DFT (r2SCAN) predicts that NaPb2IO6 (P21/c) has an electric field gradient (EFG) Vzz at iodine nuclei of -1.55 ×10²¹ V/m², a η of the EFG at I of 0.46, an I NQCC (absolute value) of 25.8 MHz and a highest I NQR frequency of 7.47 MHz.
r2SCAN+rVV10 gives C11H13Br2N3Ni (P-1) a net spin moment of 0.00 μB per atom.
DFT (r2SCAN) gives MgZn5Al (No. 62) an electric field gradient (EFG) Vzz at magnesium nuclei of 0.62 ×10²¹ V/m², a η of the EFG at Mg of 0.04, a Mg NQCC (absolute value) of 2.98 MHz, a highest Mg NQR frequency of 0.894 MHz, an electric field gradient (EFG) Vzz at aluminum nuclei of -1.45 ×10²¹ V/m² and a η of the EFG at Al of 0.30.
DFT (r2SCAN) predicts that the 119Sn Mössbauer spectrum of Ti6TaSn (No. 38) has a Sn Mössbauer isomer shift with respect to CaSnO3 or SnO2 of 1.51 mm/s, a QS(Sn) of 0.13 mm/s, an electric field gradient (EFG) Vzz at tin nuclei of -1.34 ×10²¹ V/m² and a η of the EFG at Sn of 0.93.
DFT (r2SCAN) gives Fe5Ni7 (No. 12) a net spin moment of 1.60 μB per atom.
DFT (r2SCAN) gives RbHClF (No. 46) an electron effective mass mn* (density of states) of 0.48 m_e, an electron effective density of states (Nc) at 300 K of 8.3e+18 cm^-3, a spacing of the two lowest CBs of 1.93 eV, a hole effective mass of 4.5 m_e, an effective hole mass for density of states calculations of 7.2 m_e and a 300 K effective density of valence-band states NV of 4.9e+20 cm^-3.
DFT (r2SCAN) predicts that V12ZnSn3 (No. 47) (remark: metallic, and in good metals electrons carry most of the heat) has a K/μ of 1.71, a longitudinal sound velocity of 5.53 km/s, a vt of 3.17 km/s, an average acoustic velocity of 3.52 km/s, a characteristic Debye temperature Θ of 422 K and a minimum lattice thermal conductivity κ_min of 1.1 W/mK.
DFT (r2SCAN) gives CuAu9In2 (No. 123) an occupation n_3d per Cu atom of 9.8, a mean energy of the filled copper 3d states measured from the Fermi level of -2.27 eV, an occupation n_5d per Au atom of 9.7, a mean energy of the filled gold 5d states measured from the Fermi level of -4.69 eV, an occupation n_5s per In atom of 1.3 and a mean energy of the filled indium 5s states measured from the Fermi level of -6.24 eV.
r2SCAN+rVV10 predicts that Na2ZnGeSe4 (No. 82) has an electron effective mass mn* (density of states) of 0.27 m_e, an electron effective density of states (Nc) at 300 K of 3.6e+18 cm^-3, a spacing of the two lowest CBs of 1.46 eV, a hole effective mass of 0.66 m_e, an effective hole mass for density of states calculations of 0.69 m_e and a 300 K effective density of valence-band states NV of 1.4e+19 cm^-3.
DFT (r2SCAN) predicts that Ag2SeF6 (No. 12) has a Bader volume averaged over Ag sites of 19.0 Å3, a Bader volume averaged over Se sites of 9.6 Å3 and a Bader volume averaged over F sites of 13.9 Å3.
DFT (r2SCAN) gives TiPdAgIn (No. 216) a spectral position of the reflectivity minimum of 580 nm and a reflectivity at the dip of 40 %.
r2SCAN+U predicts that MnNb3O8 (No. 8) has a K/μ of 3.38, a longitudinal sound velocity of 7.03 km/s, a vt of 3.24 km/s, an average acoustic velocity of 3.65 km/s, a characteristic Debye temperature Θ of 453 K and a minimum lattice thermal conductivity κ_min of 1.3 W/mK.